r²SCAN run on AlAs (aluminium arsenide) (space group F-43m, #216), compressive loading in the [110] direction, uniaxial stress state finished: stiffness of the softest long-wavelength acoustic mode at 12% compressive strain = 3.1 GPa
r2SCAN+rVV10 run on hydroxyl-terminated MgO(111) slab (13.1 bridging OH/nm²) that has adsorbed 4.4 HCl/nm², surface unit cell of 0.92 nm² (remark: a rebuilt layer, which a real surface needn't reach; from a provisional projection) finished: ⟨ICOHP⟩ of H–O bonds, added H bound to 1 O = -8.25 eV, mean hydrogen–oxygen bond order (ICOBI) for added hydrogen bound to 1 O = 0.66
TASK run on Ni on Si's site near the interface of pseudomorphic Si0.75Ge0.25 on Si(001), 1.9 Å into the Si from interface 1, at a site bonded to 4 Si (remark: one site in one model) finished: ε(0/-1) − E_VBM, Si0.75Ge0.25 = 0.30 eV, ε(-1/-2) − E_VBM, Si0.75Ge0.25 = 0.71 eV
GGA-PBEsol run on Ru (space group P63/mmc), adsorbed atomic Br on the (0001) surface, unreconstructed, with the A step (close-packed, with a square microfacet), on the vicinal (01-19) surface with terraces 10.5 Å wide on average, between A and B steps in turn, one Br per 8.1 Å of step, with Br at the step, in an fcc hollow, bonded to 1 Ru of the step's foot and 2 Ru of the terrace (remark: not checked against measurements; on a coarse k-mesh; may be a saddle) finished: energy relative to the most stable step site = 0.33 eV
HSE06-D3(BJ)//r2SCAN+rVV10 with a CCSD(T) cluster correction run on Si(110) with a single hydrogen atom chemisorbed on each first-layer silicon atom, etch step (*Si)(*SiH)2Si(OH) + HF(g) → (*SiH)2SiF(OH) + *SiH (HF breaking the Si-Si back bond), 1.25 nm² supercell (remark: not checked against measurements) finished: E_ads of the reactant (negative if bound) = -0.39 eV, reaction energy from separated reactants to product = -0.89 eV
r2SCAN+rVV10 run on alpha-AlF3 (01-12), 6-fold coordinated site, ligand transfer F* + Al(CH3)3 → CH3* + AlF(CH3)2, which hands CH3 to a top Al atom (originally bonded to 6 F; already with 1 CH3 in place of as many F), surface unit cell of 1.92 nm² (remark: not checked against measurements; the ligand ends on another atom) finished: ΔE_rxn (separated reactants → separated products) = 0.76 eV
r2SCAN ΔSCF on r2SCAN+rVV10 geometries run on Cu(111) (clean surface), O atom (in C10H14CuO4; bonded to C and Cu; one of 2 alike) of the adsorbed product of the step Cu(acac)2 → Cu(acac)* + acac*, surface coverage 1.14 nm⁻² (remark: not checked against measurements; the product may have lower forms) finished: XPS chemical shift of O 1s vs. O bonded to 2 H in H2O(g) (adsorbate-free surface work function added) = -4.09 eV, O 1s binding-energy shift excluding final-state relaxation, with the pre-adsorption surface work function added (reference: O bonded to 2 H in gas-phase H2O) = 0.77 eV, final-state (FS) term of the O 1s CLS (ref. O bound to 2 H in H2O gas, adsorbate-free surface WF added) = -4.86 eV
GGA-PBEsol run on 4-atom Bi nanocluster on adsorbate-free beta-Mo2N(001), most stable horizontal arrangement finished: smallest Bi-Bi separation within the cluster = 3.15 Å, minimum distance to surface N atoms = 2.61 Å, cluster net charge from Bader analysis = -0.38 e, net spin magnetization of the cluster by Hirshfeld partitioning = 0.0 μB, adhesion energy of the cluster to the support, without cluster relaxation energy (positive = attractive) = 12.08 eV
LDA on rescaled PBEsol geometries run on Ni (space group Fm-3m), step along [010] on the (100) surface, unreconstructed, one layer high, from the vicinal (401) surface with terraces 6.9 Å wide (remark: the same calculation in r2SCAN+rVV10 missed its lab check) finished: energy to form one repeat length of step edge = 425 meV, step formation energy β per unit length = 124.2 meV/Å
ωB97X-D3(BJ) run on gas-phase reaction SiI(OCH3)3 + HI → SiI2(OCH3)2 + CH3OH finished: distance between the newly bonded Si and I atoms in the first product = 2.42 Å, Mayer bond order of the new Si-I bond in the first product = 1.14, q_Si (Hirshfeld, product 1) = 0.38 e, interatomic distance R(H-O) of the newly created bond in the second product = 0.96 Å, Mayer bond order between the newly bonded H and O atoms in the second product = 0.98
PBEsol ΔSCF on r2SCAN+rVV10 geometries run on aminated monoclinic HfO2(001), with 3.8 bridging NH2 and 3.8 bridging OH per nm², surface N atom (bonded to H and 2 Hf, and to Mo of the adsorbate; 0.1 Å above the adsorbate-free surface's top heavy atom) beside the adsorbed product of the step N-H* + MoO2Cl2 → N-MoO2Cl* + HCl, coverage 0.95 per nm² (remark: its lab check passed, but had no case like this; the surface is metastable, as it has a lower form; the product may have lower forms) finished: N 1s BE (vs. E_vac of the adsorbate-free surface, one-point calibration to experiment) = 401.74 eV
B2GP-PLYP-D3(BJ)//ωB97X-D3(BJ) run on gas-phase dissociative ionization e⁻ + BMe2(hfac) → BMe2⁺ + hfac + 2 e⁻, hfac: hexafluoroacetylacetonato (remark: not checked against measurements) finished: thermochemical reaction threshold ΔE(0 K) = 11.72 eV
DD-r2SCAN run on zircon (ZrSiO4), missing Zr atom (v_Zr), total spin moment of 0 μB in the 0 charge state and 1 μB in the -1 charge state, with a metastable structure in the -1 charge state (remark: a lower electronic state was found; one charge is never the lowest (negative U); the carrier changes its orbital on the way; such barriers missed their lab check, and real ones can be far lower) finished: Marcus-theory energy barrier to electron capture, initial charge 0 = 0.24 eV, classical thermal barrier for hole capture from the 1D configuration-coordinate model, starting charge state -1 = 0.01 eV, Marcus hole-capture barrier, q = -1 = 0.04 eV
RPBE//rev-vdW-DF2 run on reaction of adsorbed AlCl2 with adsorbed CuCl to form adsorbed AlCl3 and an adsorbed copper atom on Al/Cu-terminated θ-CuAl2(101) (remark: only an estimate, as no saddle converged) finished: E_a relative to separately adsorbed reactants = 0.54 eV
HSE06 on r2SCAN geometries run on amorphous ternary oxide containing indium and gallium in a mole ratio of 1 to 5, O atom (bonded to 3 Ga at 1.85 to 2.10 Å) (the lower in coupling of 2 such), non-defective cell, melt-quench realization 6 (remark: such values missed their lab check; a learned potential made the glass) finished: ¹⁷O C_Q = 4.38 MHz
RPBE//rev-vdW-DF2 run on Rh(cyclo[CCHCHCHCH])(cod) adsorbed on Rh(100), cod: 1,5-cyclooctadiene (remark: the same calculation in rev-vdW-DF2 missed its lab check; an adsorbate's ring lies on the surface, and has nearly left its metal) finished: formation energy relative to Rh(s), CH4(g) and H2(g) = 14.87 eV